compound	space group	case	functional	remark	work function φ [eV]
PtLa (110)	No. 225	16.8 Å film	HSE06 hybrid DFT	-	3.1
WAs2 (110)	No. 36	12.6 Å film	DFT (PBEsol)	-	3.7
TaSn2	P6422	(0001) surface, 9.8 Å film	r2SCAN meta-GGA	-	4.3
Sn2Au2CuAg (010)	No. 67	19.9 Å film	DFT-LDA	-	4.6
La3N2S (11-20)	No. 164	5.7 Å film	optB88-vdW	-	2.4
ordered RuGe0.2Si0.8 (110)	No. 123	4.1 Å film	N12	-	4.5
AlHf4C2Se (11-20)	No. 187	6.6 Å film	r2SCAN+SOC	-	3.5
PdRuP (110)	No. 216	3.9 Å film	r2SCAN meta-GGA	-	4.9
Y5Zn	P4/mmm	(110) surface, 10.0 Å film	r2SCAN meta-GGA	-	2.9
LaRh4Ge2	P42/mnm	(100) surface, 11.6 Å film	DFT (PBEsol)	-	4.6
AgNi2Zr2 (100)	No. 127	10.5 Å film	r2SCAN meta-GGA	-	3.6
Ag2Te2Se (100)	No. 12	13.8 Å film	HISS	-	5.5
RhMg2Ca (010)	No. 62	11.7 Å film	DFT (PBEsol)	-	3.3
CuSrGe (11-20)	No. 194	4.1 Å film	r2SCAN meta-GGA	-	3.2
Hg2U (10-10)	No. 191	13.2 Å film	PBEsol+SOC	-	4.6
Mo3Ta (101)	No. 129	9.2 Å film	DFT (PBEsol)	-	3.9
Al5Ni2Co2Ir (110)	No. 99	8.2 Å film	r2SCAN meta-GGA	-	4.9
Fe2Ni3Cu	P4/mmm	(110) surface, 10.5 Å film	DFT (PBEsol)	-	4.8
SnInY4C2 (11-20)	No. 187	8.9 Å film	vdW-DF2	-	2.6
Y3Zn2Si4	C2/m	(001) surface, 15.7 Å film	vdW-DF2	-	4.5
InY2P (11-20)	No. 166	3.9 Å film	r2SCAN meta-GGA	-	3.3
Sn5Mg2 (100)	No. 127	5.2 Å film	DFT (PBEsol)	-	4.2
In5AgSb (100)	No. 107	6.6 Å film	DFT (PBEsol)	doubtful: the cells may differ in a second way, such as a distortion that only some of them made, so their differences needn't come from the stated change	3.9
AgAu2 (100)	No. 63	8.2 Å film	DFT (PBEsol)	-	4.9
BaMgAu2Ga	I-4m2	(100) surface, 8.9 Å film	r2SCAN+SOC	-	3.2
EuC2	I4/mmm	(100) surface, 3.8 Å film	r2SCAN+SOC	-	3.6
GaCu2PdSc4 (10-10)	No. 166	5.3 Å film	HISS	-	3.4
InCuSc (11-20)	No. 194	6.7 Å film	BEEF-vdW	-	4.4
ZnAuGe (110)	No. 216	4.3 Å film	optB88-vdW	-	4.5
ZnAgGd2 (110)	No. 123	5.1 Å film	HSE06 hybrid DFT	-	3.3
TiSc2As3 (110)	No. 139	5.3 Å film	WC	-	3.9
In2Mg5Sr (010)	No. 71	4.3 Å film	DFT (PBEsol)	-	3.4